Simulation summary

According to HSE06+D3(BJ), Nb2TiSnS8 in P-1 has a formation energy of -1.1 eV/atom.
According to r2SCAN+D3(BJ), orthorhombic Ag₂HgS₂Se₂Sn in Fmm2 has a formation energy of -0.3 eV/atom.